Simulation summary

[MGGAC] C₁₀H₁₂N₂O₈S₂ in P1̄, #2, under 1.5 GPa pressure: calculated energy band gap = 4.26 eV
[HSE06] Sr₂ZrO₂Te₂ in I4/mmm, #139: calculated energy band gap = 1.73 eV